compound & functional & remark & result \\
\hline
H-elimination step cyclo[C(CH$_2$CH$_3$)CH$_2$CH$_2$CHCHCH]* → cyclo[C(CH$_2$CH$_3$)CH$_2$CHCHCHCH]* + H* on an Ru(0001) slab & harmonic transition-state theory on rev-vdW-DF2 & this method missed its lab check on barriers & log10 of the forward rate constant in s⁻¹ (200 °C) 13.0; log10 of the forward rate constant in s⁻¹ (300 °C) 13.1; log10 of the forward rate constant in s⁻¹ (400 °C) 13.1; log10 of the backward rate constant in s⁻¹ (300 °C, per site at unit coverages) 5.5; log10 of the reaction probability per collision from the gas (300 °C) 0.0 \\
CH$_2$CCH(a) → CHCCH(a) + H(a) on the Mo(110) facet & harmonic transition-state theory on optB88-vdW//rev-vdW-DF2 & the same calculation in rev-vdW-DF2 missed its lab check on barriers & log10 of the forward rate constant in s⁻¹ (200 °C) 5.9; log10 of the forward rate constant in s⁻¹ (300 °C) 7.1; log10 of the forward rate constant in s⁻¹ (400 °C) 8.0; log10 of the backward rate constant in s⁻¹ (300 °C, per site at unit coverages) 4.0 \\